TlRbO (space group #160)
functional: r2SCAN
remark: doubtful
hole mass (harmonic mean over directions): 2.161 m_e

BaLi₄As₂ (space group #166)
functional: PBEsol
hole mass (harmonic mean over directions): 0.379 m_e
shear modulus (Hill average): 30.17 GPa
Young's modulus (Hill average): 71.48 GPa
elastic constant C11: 86.86 GPa
elastic constant C12: 15.98 GPa

ScPdAs (space group F-43m)
functional: WC
hole mass (harmonic mean over directions): 0.209 m_e
shear modulus (Hill average): 42.59 GPa
Young's modulus (Hill average): 114.2 GPa
elastic constant C11: 154.3 GPa
elastic constant C12: 102.5 GPa

W₂BaK₂O₈ (space group #166)
functional: HISS
remark: doubtful
hole mass (harmonic mean over directions): 4.200 m_e

cadmium cyanamide (space group #119)
functional: PBEsol
hole mass (harmonic mean over directions): 0.895 m_e
shear modulus (Hill average): 9.52 GPa
Young's modulus (Hill average): 27.23 GPa
elastic constant C11: 83.28 GPa
elastic constant C12: 24.46 GPa

MgBaO₂ (space group #129)
functional: MS2
remark: doubtful
hole mass (harmonic mean over directions): 1.443 m_e

ordered GaAlTe₂.₅Se₀.₅ (space group #8)
functional: r²SCAN+D3(BJ)
hole mass (harmonic mean over directions): 0.416 m_e
highest zone-centre vibration of the computed cell: 297.9 cm⁻¹
energy of mixing from GaAlSe3 and GaAlTe3 in the Cmc21 structure: 13.01 meV/atom

MgCa₃C₈ (space group #71)
functional: PBEsol
remark: doubtful
hole mass (harmonic mean over directions): 1.335 m_e

Cd3Zn4S7 (space group R3m)
functional: PBEsol
hole mass (harmonic mean over directions): 0.450 m_e
shear modulus (Hill average): 24.66 GPa
Young's modulus (Hill average): 66.11 GPa
elastic constant C11: 105.1 GPa
elastic constant C12: 49.08 GPa

AuCs₄Br₃ (space group #65)
functional: LDA (VWN)
remark: doubtful
hole mass (harmonic mean over directions): 2.135 m_e

ordered InP₀.₄As₀.₆ (space group #119)
functional: r²SCAN+D3(BJ)-ATM
hole mass (harmonic mean over directions): 0.094 m_e

MgGeP₂O₈ (space group #12)
functional: WC
remark: doubtful
hole mass (harmonic mean over directions): 1.803 m_e

YTlSe2 (space group P63/mmc)
functional: PBEsol
hole mass (harmonic mean over directions): 0.248 m_e
shear modulus (Hill average): 24.23 GPa
Young's modulus (Hill average): 61.55 GPa
elastic constant C11: 73.13 GPa
elastic constant C12: 27.18 GPa

Ga2AlP2Sb (space group Cm)
functional: r2SCAN
remark: doubtful
hole mass (harmonic mean over directions): 0.214 m_e

AlZn₂AgSe₃S (space group #8)
functional: r2SCAN
hole mass (harmonic mean over directions): 0.454 m_e
highest zone-centre vibration of the computed cell: 415.4 cm⁻¹
energy of mixing from AgZn2AlSe4 and AgZn2AlS4 in the I-42m structure: 3.849 meV/atom

PdSiS₄ (space group #12)
functional: r²SCAN+rVV10
hole mass (harmonic mean over directions): 0.909 m_e